Relaxed structures from a DFT study of F on O's site next to F on O's site in BeO (P63mc)

They can include metastable forms and reference structures, such as a clean host or a free molecule. Learned potentials proposed many of the starting structures, and made any amorphous part.

A periodic cell (Be112F2O110, charge +2), relaxed in HSE06:
224
Lattice="-1.3421 -11.6232 4.3575 -9.3949 -6.9739 -4.3575 9.3949 2.3246 -8.7149" pbc="T T T"
O -0.001 -7.75 -11.424
O -1.342 -5.424 -11.419
O 1.342 -5.425 -11.424
O 2.686 -3.099 -11.428
Be 0.003 -6.201 -10.907
Be 1.345 -3.872 -10.907
O -2.691 -6.202 -9.254
O 2.687 -6.198 -9.25
O 1.347 -3.871 -9.254
O -1.343 -13.174 -9.247
O 0 -10.848 -9.247
O -1.344 -8.526 -9.25
O 1.344 -8.526 -9.249
O 0.002 -6.201 -9.238
O 4.028 -3.874 -9.247
O 5.369 -1.551 -9.247
Be 0 -7.775 -8.751
Be -1.36 -5.434 -8.785
Be 1.364 -5.414 -8.755
Be -1.343 -14.721 -8.717
Be -0.006 -12.398 -8.716
Be -1.343 -10.08 -8.718
Be 1.338 -10.077 -8.717
Be -2.689 -7.756 -8.724
Be 2.685 -7.747 -8.72
Be 4.032 -5.423 -8.717
Be 2.693 -3.094 -8.721
Be 5.368 -3.1 -8.709
Be 4.027 -0.777 -8.713
Be 6.707 -0.774 -8.71
O -1.343 -14.722 -7.067
O -2.685 -12.397 -7.07
O 0 -12.396 -7.069
O 2.685 -12.399 -7.07
O -4.027 -10.073 -7.069
O -1.342 -10.07 -7.067
O 1.342 -10.07 -7.067
O 4.027 -10.072 -7.069
O -5.368 -7.748 -7.068
O -2.683 -7.746 -7.068
O -0.002 -7.746 -7.072
O 2.681 -7.746 -7.067
O 5.367 -7.749 -7.067
O -4.023 -5.423 -7.068
O -1.342 -5.424 -7.082
O 1.34 -5.421 -7.074
O 4.023 -5.425 -7.067
O 6.71 -5.424 -7.068
O 0.001 -3.102 -7.073
O 2.681 -3.101 -7.067
O 5.368 -3.1 -7.068
O 8.053 -3.1 -7.071
O 4.025 -0.775 -7.069
O 6.71 -0.777 -7.071
Be 0.006 -6.203 -6.809
Be -1.343 -3.866 -6.807
Be -2.684 -15.493 -6.551
Be -2.707 -6.212 -6.554
Be 1.355 -3.867 -6.556
Be -4.023 -13.17 -6.542
Be -1.342 -13.168 -6.545
Be 1.338 -13.174 -6.537
Be -2.686 -10.85 -6.54
Be -0.001 -10.851 -6.539
Be -5.362 -10.848 -6.532
Be 2.683 -10.849 -6.536
Be -4.033 -8.528 -6.538
Be -1.352 -8.534 -6.547
Be 1.352 -8.531 -6.546
Be 4.03 -8.521 -6.535
Be -5.377 -6.201 -6.538
Be 2.698 -6.205 -6.547
Be 5.372 -6.199 -6.537
Be 4.033 -3.874 -6.54
Be 6.711 -3.876 -6.535
Be 5.368 -1.552 -6.537
Be 8.05 -1.554 -6.541
Be 2.688 -1.545 -6.54
Be 6.704 0.77 -6.548
O -5.373 -15.497 -4.892
O -2.686 -15.494 -4.88
O -6.712 -13.173 -4.888
O -4.03 -13.17 -4.892
O -1.342 -13.17 -4.892
O 1.343 -13.172 -4.89
O -2.688 -10.85 -4.89
O -5.37 -10.848 -4.89
O 0 -10.847 -4.888
O 2.686 -10.849 -4.892
O 5.368 -10.848 -4.888
O -6.711 -8.523 -4.89
O -4.025 -8.523 -4.89
O -1.34 -8.521 -4.888
O 1.335 -8.519 -4.889
O 4.021 -8.52 -4.889
O 6.709 -8.524 -4.887
O -5.366 -6.198 -4.891
O -2.676 -6.194 -4.892
F -0.036 -6.159 -4.864
O 2.673 -6.194 -4.889
O 5.368 -6.2 -4.89
F -1.326 -3.925 -4.865
O 1.339 -3.875 -4.887
O 4.028 -3.875 -4.889
O 6.711 -3.875 -4.89
O 5.367 -1.55 -4.889
O 2.684 -1.547 -4.889
Be -5.377 -17.048 -4.365
Be -6.715 -14.722 -4.354
Be -4.049 -14.709 -4.392
Be -1.324 -14.708 -4.397
Be -5.371 -12.393 -4.356
Be -2.687 -12.398 -4.363
Be 0.003 -12.399 -4.36
Be -6.708 -10.07 -4.353
Be -4.031 -10.077 -4.356
Be -1.354 -10.103 -4.355
Be 1.353 -10.1 -4.355
Be 4.026 -10.073 -4.356
Be 6.711 -10.07 -4.353
Be -5.373 -7.751 -4.356
Be -8.051 -7.747 -4.356
Be 5.371 -7.749 -4.358
Be 4.054 -5.422 -4.355
Be 6.715 -5.425 -4.36
Be 2.728 -3.074 -4.351
Be 5.378 -3.099 -4.358
Be 4.032 -0.769 -4.357
Be 0 -7.946 -4.289
Be -2.701 -7.772 -4.346
Be 2.693 -7.754 -4.347
Be -1.441 -5.48 -4.276
Be -4.055 -5.427 -4.347
Be 1.493 -5.342 -4.29
Be 0.146 -3.009 -4.289
O -8.053 -17.047 -2.711
O -6.708 -14.724 -2.709
O -4.025 -14.725 -2.715
O -8.052 -12.4 -2.711
O -5.367 -12.4 -2.709
O -2.685 -12.402 -2.709
O -0.003 -12.4 -2.71
O -6.71 -10.075 -2.711
O -4.026 -10.074 -2.711
O -1.344 -10.073 -2.712
O 1.341 -10.072 -2.713
O 4.024 -10.074 -2.713
O -0.001 -7.75 -2.718
O -5.368 -7.749 -2.712
O -2.684 -7.747 -2.711
O 2.682 -7.748 -2.71
O 5.367 -7.749 -2.709
O -4.024 -5.425 -2.712
O -1.34 -5.422 -2.721
O 1.344 -5.421 -2.715
O 4.024 -5.424 -2.713
O -2.686 -3.099 -2.717
O 0.003 -3.098 -2.714
O 2.683 -3.099 -2.713
O 1.341 -0.775 -2.712
Be -8.058 -15.498 -2.18
Be -5.382 -15.501 -2.188
Be -9.396 -13.174 -2.177
Be -6.713 -13.172 -2.179
Be -4.029 -13.16 -2.188
Be -1.342 -13.158 -2.188
Be -8.05 -10.851 -2.184
Be 2.686 -10.851 -2.178
Be -5.37 -10.846 -2.181
Be -2.689 -10.847 -2.176
Be 0 -10.848 -2.177
Be -6.708 -8.526 -2.185
Be -4.034 -8.528 -2.174
Be -1.358 -8.534 -2.16
Be 1.357 -8.534 -2.162
Be 4.028 -8.528 -2.183
Be -5.376 -6.203 -2.176
Be -2.706 -6.212 -2.154
Be 0.01 -6.206 -2.157
Be 2.702 -6.208 -2.162
Be -4.044 -3.882 -2.161
Be -1.343 -3.862 -2.157
Be 0 -1.527 -2.16
Be 2.686 -1.543 -2.173
Be 1.356 -3.866 -2.149
O -9.395 -17.823 -0.531
O -8.056 -15.499 -0.534
O -5.365 -15.496 -0.53
O -6.71 -13.174 -0.53
O -4.026 -13.18 -0.531
O -1.344 -13.184 -0.531
O -2.685 -10.854 -0.531
O -5.369 -10.846 -0.532
O -0.002 -10.846 -0.533
O 2.682 -10.847 -0.532
O -4.025 -8.524 -0.532
O -1.343 -8.524 -0.531
O 1.341 -8.522 -0.531
O -2.683 -6.199 -0.532
O 0 -6.199 -0.538
O -1.342 -3.874 -0.538
O 1.341 -3.874 -0.529
O -0.001 -1.55 -0.529
Be -8.059 -17.048 0
Be -6.743 -14.718 0.003
Be -5.387 -12.375 0.003
Be -2.685 -12.386 0.013
Be 0.015 -12.375 0.005
Be -4.026 -10.07 0.003
Be -1.344 -10.072 0.006
Be 1.341 -10.072 0.004
Be -2.686 -7.751 0.008
Be -0.002 -7.752 0.008
Be -1.343 -5.426 0.008
Be 1.343 -5.425 0.009
Be 0 -3.097 0.008
Be -4.198 -14.623 0.07
O -2.684 -12.399 1.649
O -1.343 -10.073 1.648
O 0 -7.748 1.646
Be -4.027 -13.153 2.197
Be -2.684 -10.84 2.183
Be -0.002 -10.842 2.182
Be -1.343 -8.523 2.181

A periodic cell (Be112F2O110), relaxed in HSE06:
224
Lattice="-1.3421 -11.6232 4.3575 -9.3949 -6.9739 -4.3575 9.3949 2.3246 -8.7149" pbc="T T T"
O 0.004 -7.747 -11.434
O -1.335 -5.424 -11.423
O 1.342 -5.424 -11.428
O 2.68 -3.102 -11.426
Be 0.003 -6.199 -10.891
Be 1.34 -3.876 -10.893
O -0.003 -10.85 -9.254
O -1.337 -8.526 -9.255
O 1.345 -8.524 -9.26
O 4.036 -3.878 -9.26
O -1.351 -13.177 -9.248
O -2.666 -6.191 -9.231
O 0.006 -6.199 -9.24
O 2.679 -6.192 -9.245
O 1.342 -3.874 -9.238
O 5.373 -1.557 -9.245
Be -1.344 -14.725 -8.714
Be -0.014 -12.399 -8.718
Be -1.335 -10.074 -8.716
Be 1.333 -10.072 -8.719
Be 0.006 -7.759 -8.727
Be -2.665 -7.742 -8.707
Be 2.675 -7.739 -8.713
Be -4.008 -5.408 -8.705
Be -1.323 -5.427 -8.682
Be 1.341 -5.428 -8.706
Be 4.025 -5.423 -8.715
Be 2.705 -3.091 -8.747
Be 5.376 -3.103 -8.718
Be 4.038 -0.784 -8.717
Be 6.713 -0.773 -8.713
Be 8.057 1.549 -8.714
O -1.343 -14.726 -7.064
O -2.685 -12.399 -7.069
O -0.009 -12.404 -7.072
O 2.671 -12.398 -7.07
O -4.02 -10.069 -7.069
O -1.342 -10.082 -7.071
O 1.34 -10.09 -7.077
O 4.013 -10.063 -7.066
O 0.01 -7.79 -7.101
O -5.355 -7.741 -7.061
O -2.671 -7.744 -7.06
O 2.681 -7.746 -7.065
O 5.367 -7.746 -7.068
O -4.013 -5.416 -7.057
O 4.026 -5.42 -7.064
O 6.709 -5.425 -7.068
O -0.005 -3.099 -7.056
O 2.728 -3.076 -7.123
O 5.384 -3.096 -7.072
O 8.055 -3.099 -7.074
O 4.047 -0.769 -7.072
O 6.72 -0.771 -7.068
O -1.308 -5.432 -7.011
O 1.349 -5.411 -7.039
Be 1.382 -3.834 -6.664
Be 4.049 -3.869 -6.552
Be -2.683 -15.501 -6.529
Be -4.025 -13.173 -6.538
Be -1.346 -13.175 -6.536
Be 1.335 -13.171 -6.542
Be -5.361 -10.852 -6.538
Be -2.68 -10.851 -6.534
Be -0.001 -10.856 -6.536
Be 2.679 -10.852 -6.534
Be -4.012 -8.517 -6.529
Be -1.333 -8.533 -6.532
Be 1.35 -8.548 -6.528
Be 4.024 -8.52 -6.534
Be 0.043 -6.296 -6.472
Be -5.36 -6.192 -6.531
Be -2.662 -6.194 -6.518
Be 2.681 -6.201 -6.517
Be 5.366 -6.198 -6.532
Be -1.389 -3.851 -6.533
Be 6.719 -3.875 -6.539
Be 8.058 -1.55 -6.541
Be 2.711 -1.525 -6.546
Be 5.384 -1.545 -6.535
Be 6.723 0.777 -6.527
F 1.589 -3.485 -5.082
O -5.365 -15.493 -4.891
O -2.684 -15.502 -4.876
O -6.706 -13.178 -4.886
O -4.027 -13.168 -4.894
O -1.346 -13.179 -4.886
O 1.345 -13.171 -4.9
O -2.686 -10.854 -4.89
O 0 -10.872 -4.888
O 2.703 -10.875 -4.889
O -5.368 -10.842 -4.898
O 5.375 -10.848 -4.885
O -1.337 -8.55 -4.895
O 1.389 -8.628 -4.894
O -6.708 -8.524 -4.897
O -4.013 -8.514 -4.887
O 4.043 -8.535 -4.889
O 6.713 -8.525 -4.888
O -5.369 -6.197 -4.887
O -2.665 -6.17 -4.876
O 2.687 -6.213 -4.879
O 5.363 -6.197 -4.886
O 4.063 -3.856 -4.897
O 6.723 -3.875 -4.892
O -1.567 -3.713 -4.911
O 2.748 -1.462 -4.889
O 5.392 -1.538 -4.886
F 0.142 -4.884 -4.643
Be -6.713 -14.725 -4.357
Be -4.034 -14.714 -4.364
Be -1.351 -14.721 -4.359
Be -5.371 -12.394 -4.361
Be -2.688 -12.398 -4.357
Be -0.001 -12.409 -4.357
Be -6.713 -10.075 -4.37
Be -4.021 -10.067 -4.36
Be -1.337 -10.084 -4.356
Be 4.034 -10.083 -4.354
Be -8.051 -7.75 -4.361
Be 0.045 -7.773 -4.422
Be 2.694 -7.799 -4.363
Be -5.361 -7.748 -4.36
Be -2.651 -7.739 -4.354
Be 5.372 -7.749 -4.354
Be -4.04 -5.409 -4.356
Be 6.707 -5.426 -4.358
Be 5.405 -3.091 -4.357
Be 1.355 -10.123 -4.35
Be 1.189 -5.941 -4.295
Be 4.014 -5.42 -4.349
Be -1.414 -5.272 -4.322
Be -0.183 -3.076 -4.344
Be 2.847 -2.971 -4.345
Be 4.07 -0.725 -4.349
O -8.05 -17.049 -2.709
O -6.724 -14.719 -2.714
O -4.054 -14.705 -2.733
O -8.059 -12.395 -2.724
O -5.381 -12.386 -2.719
O -2.691 -12.399 -2.709
O 0.003 -12.408 -2.704
O -6.716 -10.069 -2.723
O -4.029 -10.071 -2.714
O -1.345 -10.089 -2.709
O 1.35 -10.098 -2.701
O 4.04 -10.077 -2.708
O -5.369 -7.75 -2.715
O -0.005 -7.792 -2.696
O 2.692 -7.772 -2.712
O 5.374 -7.75 -2.707
O -2.682 -7.75 -2.71
O 1.352 -5.495 -2.693
O -4.033 -5.42 -2.713
O -1.367 -5.41 -2.702
O 4.027 -5.425 -2.709
O -2.717 -3.078 -2.696
O -0.013 -3.108 -2.74
O 2.689 -3.098 -2.739
O 1.344 -0.778 -2.715
Be -8.062 -15.497 -2.181
Be -5.386 -15.487 -2.178
Be -9.396 -13.174 -2.186
Be -6.721 -13.167 -2.186
Be -4.047 -13.157 -2.181
Be -1.349 -13.167 -2.174
Be 0.001 -10.853 -2.175
Be -8.052 -10.849 -2.188
Be -5.376 -10.838 -2.184
Be -2.689 -10.848 -2.179
Be 2.699 -10.845 -2.173
Be -6.712 -8.522 -2.182
Be -4.025 -8.522 -2.182
Be -1.341 -8.538 -2.181
Be 1.339 -8.542 -2.18
Be 4.032 -8.53 -2.177
Be -5.368 -6.201 -2.187
Be -2.694 -6.202 -2.178
Be -0.015 -6.238 -2.182
Be 2.694 -6.223 -2.17
Be -4.042 -3.872 -2.173
Be -1.367 -3.866 -2.166
Be 1.341 -3.913 -2.22
Be -0.001 -1.548 -2.186
Be 2.689 -1.542 -2.178
O 1.342 -3.88 -0.562
O -9.397 -17.826 -0.533
O -8.077 -15.499 -0.534
O -5.435 -15.48 -0.532
O -6.729 -13.163 -0.538
O -1.361 -13.167 -0.526
O -4.078 -13.109 -0.533
O -5.383 -10.824 -0.536
O -2.691 -10.838 -0.532
O -0.002 -10.844 -0.528
O 2.71 -10.82 -0.526
O -4.03 -8.52 -0.533
O -1.349 -8.528 -0.529
O 1.343 -8.526 -0.529
O -2.684 -6.202 -0.533
O -0.01 -6.207 -0.534
O -1.342 -3.872 -0.534
O 0.003 -1.553 -0.541
Be -8.059 -17.048 -0.001
Be -6.753 -14.713 -0.001
Be -4.161 -14.635 0.013
Be -5.402 -12.361 0
Be -2.71 -12.376 0
Be 0.007 -12.386 0
Be -4.034 -10.064 0
Be -1.345 -10.071 0.002
Be 1.348 -10.069 0.002
Be -2.685 -7.751 0
Be -0.004 -7.755 -0.004
Be -1.343 -5.428 -0.004
Be 1.338 -5.43 -0.016
Be 0.005 -3.102 -0.009
O -2.691 -12.397 1.646
O -1.343 -10.076 1.648
O -0.006 -7.751 1.644
Be -4.039 -13.16 2.188
Be -2.686 -10.846 2.181
Be 0 -10.848 2.178
Be -1.346 -8.526 2.178

A periodic cell (Be112F2O110, charge -2), relaxed in HSE06:
224
Lattice="-1.3421 -11.6232 4.3575 -9.3949 -6.9739 -4.3575 9.3949 2.3246 -8.7149" pbc="T T T"
O 2.644 -3.073 -11.547
O 0.017 -7.732 -11.419
O -1.311 -5.375 -11.426
O 1.342 -5.415 -11.446
Be 0.015 -6.183 -10.895
Be 1.366 -3.87 -10.926
O -1.342 -13.17 -9.252
O 2.679 -6.197 -9.283
O 1.418 -3.887 -9.282
O 5.338 -1.539 -9.315
O 0.026 -10.848 -9.238
O -1.329 -8.514 -9.242
O 1.343 -8.523 -9.248
O -2.672 -6.172 -9.236
O 0.011 -6.19 -9.248
Be 2.985 -3.254 -9.068
Be 5.034 -3.307 -9.076
Be -1.344 -14.714 -8.722
Be 0.002 -12.395 -8.72
Be -1.309 -10.069 -8.69
Be 1.352 -10.074 -8.714
Be -2.673 -7.746 -8.715
Be 0.007 -7.74 -8.715
Be 2.682 -7.744 -8.716
Be -1.321 -5.411 -8.711
Be 1.37 -5.411 -8.717
Be 4.024 -5.434 -8.712
Be 0.076 -3.107 -8.706
Be 4.038 -0.816 -8.731
Be 6.68 -0.785 -8.716
F 5.935 -2.606 -7.292
Be 3.904 -4.012 -7.186
O -1.334 -14.71 -7.075
O 0.003 -12.399 -7.073
O 2.676 -12.391 -7.109
O 1.341 -10.091 -7.065
O 4.023 -10.078 -7.072
O -5.368 -7.754 -7.069
O -0.005 -7.754 -7.065
O 2.642 -7.812 -7.065
O 5.369 -7.765 -7.065
O -2.675 -7.741 -7.075
O 3.912 -5.675 -7.132
O -4.025 -5.421 -7.082
O -1.338 -5.42 -7.07
O 1.318 -5.442 -7.06
O 6.71 -5.428 -7.088
O 0.006 -3.109 -7.06
O 8.123 -3.104 -7.052
O 4.052 -0.777 -7.067
O 6.793 -0.606 -7.055
O -2.68 -12.404 -7.044
O -1.311 -10.072 -7.042
O -3.953 -10.036 -7.018
O 2.648 -3.132 -6.858
Be 1.359 -13.192 -6.558
Be -5.37 -6.204 -6.56
Be -2.676 -6.199 -6.555
Be -2.658 -15.474 -6.529
Be -4.019 -13.188 -6.497
Be -1.329 -13.172 -6.529
Be 0.01 -10.865 -6.523
Be 2.685 -10.86 -6.538
Be -2.671 -10.844 -6.514
Be 1.324 -8.555 -6.53
Be -4.017 -8.524 -6.523
Be -1.34 -8.529 -6.532
Be 4.017 -8.528 -6.537
Be 2.625 -6.269 -6.518
Be -0.005 -6.203 -6.532
Be 5.322 -6.181 -6.526
Be -1.333 -3.872 -6.537
Be 1.351 -3.886 -6.482
Be 6.638 -3.874 -6.485
Be 2.711 -1.615 -6.502
Be 8.075 -1.535 -6.539
Be 5.456 -1.373 -6.534
Be 6.749 0.862 -6.525
F 5.004 -4.008 -6.15
O -5.361 -15.489 -4.887
O -2.648 -15.489 -4.883
O -6.731 -13.18 -4.862
O -4.006 -13.18 -4.862
O -1.316 -13.186 -4.881
O 1.372 -13.207 -4.911
O -2.669 -10.861 -4.871
O 0.014 -10.875 -4.877
O 2.684 -10.851 -4.889
O -5.374 -10.848 -4.854
O 5.364 -10.837 -4.899
O -6.72 -8.503 -4.878
O -4.025 -8.516 -4.891
O -1.34 -8.536 -4.888
O 1.33 -8.541 -4.88
O 4.019 -8.521 -4.884
O 6.707 -8.516 -4.893
O -5.371 -6.192 -4.936
O -2.673 -6.207 -4.925
O -0.01 -6.212 -4.882
O 2.657 -6.217 -4.864
O 5.359 -6.198 -4.864
O -1.358 -3.876 -4.892
O 5.38 -1.547 -4.909
O 1.286 -3.893 -4.826
O 6.79 -3.867 -4.816
O 2.676 -1.53 -4.844
Be -5.364 -17.039 -4.362
Be -6.714 -14.719 -4.355
Be -4.003 -14.719 -4.352
Be -5.368 -12.369 -4.373
Be -6.694 -10.083 -4.376
Be -4.051 -10.089 -4.379
Be -1.335 -10.092 -4.352
Be 1.344 -10.093 -4.353
Be 4.023 -10.074 -4.359
Be 6.706 -10.064 -4.358
Be -2.687 -7.756 -4.369
Be -0.007 -7.758 -4.352
Be -8.059 -7.743 -4.365
Be -5.369 -7.74 -4.372
Be -4.017 -5.417 -4.426
Be -1.349 -5.428 -4.361
Be 5.356 -3.13 -4.354
Be 4.026 -0.787 -4.352
Be -2.664 -12.406 -4.346
Be 0.043 -12.448 -4.343
Be 2.671 -7.758 -4.343
Be 5.367 -7.74 -4.349
Be 3.999 -5.454 -4.282
Be 1.328 -5.43 -4.323
Be 6.715 -5.417 -4.336
O 3.934 -3.881 -4.277
Be -0.027 -3.106 -4.33
Be 2.608 -3.081 -4.285
O -5.366 -7.735 -2.754
O -3.985 -5.399 -2.841
O -8.058 -17.047 -2.727
O -6.709 -14.722 -2.721
O -4.018 -14.723 -2.714
O -8.036 -12.397 -2.702
O -5.358 -12.4 -2.705
O -2.669 -12.402 -2.701
O 0.02 -12.415 -2.698
O -6.708 -10.065 -2.71
O -4.02 -10.07 -2.711
O -1.335 -10.081 -2.708
O 1.341 -10.083 -2.706
O 4.026 -10.051 -2.707
O -2.681 -7.756 -2.737
O -0.006 -7.755 -2.708
O 2.667 -7.767 -2.697
O 5.38 -7.759 -2.697
O -1.345 -5.426 -2.72
O 1.331 -5.43 -2.679
O -2.693 -3.09 -2.727
O -0.045 -3.098 -2.686
O 1.316 -0.754 -2.705
O 4.02 -5.534 -2.624
Be 3.995 -3.87 -2.557
O 2.558 -3.037 -2.612
Be -5.367 -6.123 -2.25
Be -8.056 -15.492 -2.2
Be -5.366 -15.49 -2.198
Be -9.381 -13.169 -2.173
Be -6.699 -13.166 -2.186
Be -4.02 -13.169 -2.183
Be -1.322 -13.186 -2.172
Be 0.003 -10.869 -2.179
Be -8.04 -10.839 -2.182
Be -5.365 -10.839 -2.193
Be -2.687 -10.845 -2.182
Be 2.686 -10.85 -2.183
Be -6.698 -8.502 -2.202
Be -4.04 -8.505 -2.201
Be -1.352 -8.526 -2.182
Be 1.332 -8.534 -2.175
Be 4.025 -8.513 -2.175
Be -2.706 -6.201 -2.216
Be -0.017 -6.2 -2.166
Be -4.046 -3.886 -2.208
Be -1.374 -3.879 -2.168
Be -0.017 -1.547 -2.172
Be 2.668 -6.218 -2.136
Be 1.299 -3.869 -2.131
Be 2.657 -1.529 -2.148
O -9.414 -17.819 -0.564
O -8.055 -15.483 -0.571
O -5.37 -15.481 -0.572
O -4.04 -8.521 -0.559
O -2.752 -6.223 -0.594
O -6.703 -13.166 -0.54
O -4.024 -13.168 -0.535
O -1.346 -13.176 -0.521
O -5.37 -10.845 -0.532
O -2.69 -10.845 -0.534
O -0.008 -10.845 -0.533
O 2.69 -10.847 -0.534
O -1.355 -8.523 -0.541
O 1.335 -8.526 -0.532
O -0.032 -6.203 -0.528
O -1.371 -3.881 -0.52
O 1.311 -3.883 -0.499
O -0.012 -1.55 -0.529
Be -8.066 -17.038 -0.065
Be -6.714 -14.718 -0.025
Be -4.035 -14.72 -0.007
Be -5.367 -12.392 -0.004
Be -2.686 -12.394 0
Be -0.005 -12.392 0.011
Be -4.036 -10.064 0.002
Be -1.353 -10.064 -0.006
Be 1.338 -10.076 -0.008
Be -2.72 -7.729 -0.013
Be -0.019 -7.745 -0.003
Be -1.411 -5.433 0.021
Be 1.319 -5.427 0.016
Be -0.019 -3.103 0.013
O -2.692 -12.393 1.645
O -1.353 -10.063 1.636
O 0.001 -7.751 1.638
Be -4.033 -13.174 2.176
Be -2.694 -10.842 2.176
Be -0.019 -10.839 2.163
Be -1.357 -8.51 2.167
